Calculated properties

Compound, Space group, Case, Functional, Remark, Result
NbTi3C2N2, R3m, "-4.5% strain along [11-20], no Poisson relaxation", HSE06, -, theoretical band gap 0.00 eV
AlWO4, C2/m, under biaxial strain of +1.2% in the (001) plane, r2SCAN, doubtful, directionally averaged hole effective mass (harmonic mean) 6.955 mₑ
RhRu6Pt, P-6m2, -, rVV10, -, electronic density of states near the Fermi level (within about 0.2 eV) 1.009 states/eV per atom
IrGe, P6_3/mmc, -, optB88-vdW, -, electronic density of states near the Fermi level (within about 0.2 eV) 0.376 states/eV per atom; average Fermi velocity 7.863 10⁵ m/s; relative total energy (Pnma phase taken as zero) 36.10 meV/atom